The etch step (*O)2Si(OH)2 + H2O(g) → (*O)Si(OH)3 + *OH (H2O breaking the Si-O back bond; once the site has reacted with 1 H2O) on amorphous SiO₂ slab terminated with OH at an areal density of 4.1 nm⁻² (Si center with Si-O distances of 1.62, 1.63, 1.63 and 1.64 Å before reaction, 1.63 Å bond cleaved, 1.45 nm² simulation cell) was studied in transition-state theory on HSE06-D3(BJ)//r2SCAN+rVV10 with a CCSD(T) cluster correction (remark: r2SCAN+rVV10 missed its lab check on barriers; a higher saddle may lie on the way; one patch of a glass that a learned potential made; one site of one small amorphous model; the surface is metastable, as it has a lower form), where its log₁₀ of the barrier-crossing rate (s⁻¹ per free site) from the gas phase at 250 °C and 1 Torr equals -10.1, its log₁₀ of the barrier-crossing rate (s⁻¹ per free site) from the gas phase at 600 °C and 1 Torr equals -5.3, its log10 k (k in s⁻¹, reaction from the adsorbed state, 25 °C) equals -19.1, its log10 k (k in s⁻¹, reaction from the adsorbed state, 250 °C) equals -5.6 and its log10 k (k in s⁻¹, reaction from the adsorbed state, 600 °C) equals 1.6.
Within transition-state theory on HSE06-D3(BJ)//r2SCAN+rVV10 with a CCSD(T) cluster correction, the etch step (*Ge)2(*GeH)Si(OH) + HBr(g) → (*Ge)2(*GeH)SiBr + H2O(g) (HBr replacing OH) on Si0.5Ge0.5(100), with OH on each dimer's Si and H on its Ge, on alternate sides of the row (at the Si that starts bonded to O at 1.66, Ge at 2.39, Ge at 2.39 and Ge at 2.46 Å, whose 1.66 Å bond breaks, 1.22 nm² cell) (remark: r2SCAN+rVV10 missed its lab check on barriers; one random arrangement of the alloy) is found to have a log₁₀ of the barrier-crossing rate (s⁻¹ per free site) from the gas phase at 25 °C and 1 Torr of -6.3, a log₁₀ of the barrier-crossing rate (s⁻¹ per free site) from the gas phase at 250 °C and 1 Torr of -2.7, a log₁₀ of the barrier-crossing rate (s⁻¹ per free site) from the gas phase at 600 °C and 1 Torr of -0.8, a log10 k (k in s⁻¹, reaction from the adsorbed state, 25 °C) of -1.9, a log10 k (k in s⁻¹, reaction from the adsorbed state, 250 °C) of 4.2 and a log10 k (k in s⁻¹, reaction from the adsorbed state, 600 °C) of 7.4.
The etch step (*Si)GeI3 + HCl(g) → *SiH + GeI3Cl(g) (HCl breaking the last Ge-Si back bond) on Si(111) with every top Si atom bearing a single H (surface unit cell of 1.15 nm²) was studied in transition-state theory on HSE06-D3(BJ)//r2SCAN+rVV10 with a ωB97M-V cluster correction (remark: r2SCAN+rVV10 missed its lab check on barriers; a lower path may exist), where its log10 r (r in s⁻¹ per free site) from the gas phase at 1 Torr, 25 °C equals -40.2, its log10 r (r in s⁻¹ per free site) from the gas phase at 1 Torr, 250 °C equals -21.6, its log10 r (r in s⁻¹ per free site) from the gas phase at 1 Torr, 600 °C equals -11.6, its log10 of the surface reaction rate constant in s⁻¹ at 25 °C, from the adsorbed state equals -34.7 and its log10 of the surface reaction rate constant in s⁻¹ at 250 °C, from the adsorbed state equals -14.7.
The reaction O-TiCl3* + H2O → O-TiCl2(OH)* + HCl (co-reactant's ligand exchange; following O-H* + TiCl4 → O-TiCl3* + HCl; the grafted Ti is bonded to one O and one OH of the surface) on hydroxylated anatase TiO₂(001) with 4.7 terminal OH/nm² (surface cell area 1.28 nm²) was studied in transition-state theory on r2SCAN+rVV10 (remark: this method missed its lab check on barriers; a higher saddle may lie on the way; the barrier may be largely the molecule's release from another site), where its log10 r (r in s⁻¹ per free site), from the gas phase at 1 Torr and 200 °C equals 2.2, its log10 r (r in s⁻¹ per free site), from the gas phase at 1 Torr and 300 °C equals 2.2, its log10 r (r in s⁻¹ per free site), from the gas phase at 1 Torr and 400 °C equals 2.1, its log10 of the surface reaction rate constant in s⁻¹, starting from the adsorbed state, at 100 °C equals 0.2, its log10 of the surface reaction rate constant in s⁻¹, starting from the adsorbed state, at 200 °C equals 2.7 and its log10 of the surface reaction rate constant in s⁻¹, starting from the adsorbed state, at 300 °C equals 4.4.
Within transition-state theory on rev-vdW-DF2//r2SCAN+rVV10, the etch step (*Ge)3GeH + HCl(g) → (*Ge)2GeHCl + *GeH (HCl breaking the Ge-Ge back bond) on H-covered Ge(111) with one adatom bound to each topmost Ge (1.25 nm² supercell) (remark: r2SCAN+rVV10 missed its lab check on barriers) is found to have a log₁₀ of the barrier-crossing rate (s⁻¹ per free site) from the gas phase at 25 °C and 1 Torr of -21.5, a log₁₀ of the barrier-crossing rate (s⁻¹ per free site) from the gas phase at 250 °C and 1 Torr of -10.9, a log₁₀ of the barrier-crossing rate (s⁻¹ per free site) from the gas phase at 600 °C and 1 Torr of -5.1 and a log10 k (k in s⁻¹, reaction from the adsorbed state, 25 °C) of -14.9.
The reaction GaCH3(g) + NH2* → NH(GaH(CH3))* (insertion in a surface bond) at a surface Ga atom on otherwise H-terminated GaN(0001) (θ_H = 0.75 ML, neighbouring Ga site occupied by H, cell area 1.05 nm²) was studied in transition-state theory on RPBE//r2SCAN+rVV10 (remark: not checked against measurements; a higher saddle may lie on the way; the surface rearranged as it relaxed), where its log10 r (r in s⁻¹ per free site), from the gas phase at 1 Torr and 900 °C equals 0.5, its log10 r (r in s⁻¹ per free site), from the gas phase at 1 Torr and 1100 °C equals 0.8, its log10 of the surface reaction rate constant in s⁻¹, starting from the adsorbed state, at 700 °C equals 1.3, its log10 of the surface reaction rate constant in s⁻¹, starting from the adsorbed state, at 900 °C equals 3.3 and its log10 of the surface reaction rate constant in s⁻¹, starting from the adsorbed state, at 1100 °C equals 4.7.
The ligand transfer F* + HCOOH → HCOO* + HF, which hands HCOO to a top Hf atom (originally bonded to 5 F and 1 O) on non-crystalline HfO₂ with 6.7 F atoms per square nanometre (surface unit cell of 1.19 nm²) was studied in transition-state theory on ωB97M-V//r2SCAN+rVV10 (remark: r2SCAN+rVV10 missed its lab check on barriers; a lower path may exist; one patch of a glass that a learned potential made; the barrier may be largely the molecule's release from another site; the products lie above the transition state; the surface is metastable, as it has a lower form), where its log10 r (r in s⁻¹ per free site) from the gas phase at 1 Torr, 350 °C equals 2.8, its log10 of the surface reaction rate constant in s⁻¹ at 150 °C, from the adsorbed state equals -0.1, its log10 of the surface reaction rate constant in s⁻¹ at 250 °C, from the adsorbed state equals 2.4 and its log10 of the surface reaction rate constant in s⁻¹ at 350 °C, from the adsorbed state equals 4.0.
Within transition-state theory on r2SCAN+rVV10, the reaction N-AlEt2* + NH3 → N-AlEt(NH2)* + C2H6 (co-reactant's ligand exchange; following N-H* + AlEt3 → N-AlEt2* + C2H6; the grafted Al is bonded to one N and two NH2 of the surface) on β-Si₃N₄(0001) substrate with reactive-site densities of 6.0 NH₂/nm² and 6.0 NH/nm² (surface cell area 1.50 nm²) (remark: this method missed its lab check on barriers; a higher saddle may lie on the way; a lower path may exist) is found to have a log10 r (r in s⁻¹ per free site), from the gas phase at 1 Torr and 100 °C of -16.2, a log10 r (r in s⁻¹ per free site), from the gas phase at 1 Torr and 200 °C of -12.3, a log10 r (r in s⁻¹ per free site), from the gas phase at 1 Torr and 300 °C of -9.8, a log10 r (r in s⁻¹ per free site), from the gas phase at 1 Torr and 400 °C of -7.9, a log10 of the surface reaction rate constant in s⁻¹, starting from the adsorbed state, at 100 °C of -10.4 and a log10 of the surface reaction rate constant in s⁻¹, starting from the adsorbed state, at 200 °C of -5.7.
The etch step (*C)3Si(OH) + HF(g) → (*C)2SiF(OH) + *CH (HF breaking the Si-C back bond) on 4H-SiC(0001) surface with each topmost Si atom capped by one OH (0.98 nm² supercell) was studied in transition-state theory on RPBE//r2SCAN+rVV10 (remark: r2SCAN+rVV10 missed its lab check on barriers; on the hexagonally stacked one of this polytype's two terraces), where its log₁₀ of the barrier-crossing rate (s⁻¹ per free site) from the gas phase at 25 °C and 1 Torr equals -60.2, its log₁₀ of the barrier-crossing rate (s⁻¹ per free site) from the gas phase at 250 °C and 1 Torr equals -33.4, its log₁₀ of the barrier-crossing rate (s⁻¹ per free site) from the gas phase at 600 °C and 1 Torr equals -19.1 and its log10 k (k in s⁻¹, reaction from the adsorbed state, 25 °C) equals -52.2.
The reaction Si2H6(g) → Si2H5* + H* (dissociative adsorption) at the two atoms of one dimer (bare Si and bare Si) on clean Si(001)-(2×1) with one subsurface Sb atom just below the reaction site (surface cell area 2.36 nm²) was studied in transition-state theory on HSE06-D3(BJ)//r2SCAN+rVV10 (remark: r2SCAN+rVV10 missed its lab check on barriers; its electronic state is in doubt), where its log10 r (r in s⁻¹ per free site), from the gas phase at 1 Torr and 400 °C equals 3.8, its log10 r (r in s⁻¹ per free site), from the gas phase at 1 Torr and 600 °C equals 3.3, its log10 r (r in s⁻¹ per free site), from the gas phase at 1 Torr and 800 °C equals 3.0, its log10 r (r in s⁻¹ per free site), from the gas phase at 1 Torr and 1000 °C equals 2.9, its log10 of the surface reaction rate constant in s⁻¹, starting from the adsorbed state, at 400 °C equals 9.1 and its log10 of the surface reaction rate constant in s⁻¹, starting from the adsorbed state, at 600 °C equals 9.8.